DFT results

Compound; Space group; Case; Theory; Remark; Result; observed
Mg2SnGeO6; R3; -; PBE0@PBE; -; computed band gap 5.68 eV; -
YLuAl2O6; P-3m1; under an applied pressure of 20 GPa; PBEsol; -; "lattice constant a 3.293 Å; lattice parameter c 11.09 Å; density 6.595 g/cm^3; mean nearest-neighbour distance 1.872 Å; shortest O–neighbor distance in the first coordination shell 1.768 Å; distance from oxygen to the furthest atom in its first coordination sphere 1.901 Å"; -
HfSn2S5Se; P3m1; -; PBE+D3(BJ); -; volume per atom 22.7 Å³/atom; -
PtZnAl2; P-3m1; -; PBE; -; "electronic DOS in a window of about ±0.2 eV centered on the Fermi energy 0.448 states/eV per atom; average electron speed at the Fermi level 8.369 10⁵ m/s"; -
Pb4SSeTe2; C2/m; -; PBE; -; formation energy from the elements -0.47 eV/atom; -
DyLaNi2C4; Amm2; -1.2% (001) biaxial strain; PBEsol; -; volume per atom 12.4 Å³/atom; -
SnSiO4; Cc; -; PBE; -; "shortest Si–neighbor distance in the first coordination shell 1.620 Å; distance from silicon to the furthest atom in its first coordination sphere 1.649 Å"; -
hexagonal ZnTe; P63mc; -; PBEsol; -; minimum optical phonon frequency ω_min at the Γ point (imaginary modes negative) 43.31 cm-1; -
LaAg; Pm-3m; -; PBEsol; -; elastic-constant Debye temperature TD 152.2 K; Debye temperature = 125 K (cubic, calorimetric)
V2O5; Pmm2; on the lattice of Ta2O5; PBE; -; "electronic DOS in a window of about ±0.4 eV centered on the Fermi energy 0.250 states/eV per atom; largest on-site spin moment 0.116 Bohr magnetons"; -
InGa2B2P5; I-4m2; -0.5% biaxial strain in the (001) plane; rev-vdW-DF2; -; computed band gap 0.45 eV; -
Sr2ZrPbO6; P4/mmm; -; LDA; doubtful; hole eff. mass (directional harmonic avg.) 1.401 m₀; -
Na4GeO4; P-1; -; PBEsol; -; volume per atom 13.6 Å³/atom; -
fluorite CdF2; Fm-3m; -; PBE+D3; -; hole eff. mass (directional harmonic avg.) 2.721 m₀; -
β-SnSe; Cmcm; +1.5% biaxial strain in the (010) plane, other dimensions held; LDA; -; computed band gap 0.17 eV; unstrained SnSe (orthorhombic, Pnma): band gap = 0.9 eV
Ni4GeSi3; Pm; +0.8% biaxial strain in the (001) plane; GFN1-xTB (tight binding); doubtful: it relaxed to a cell whose proportions differ from the given one's by over 8%; volume per atom 13.9 Å³/atom; -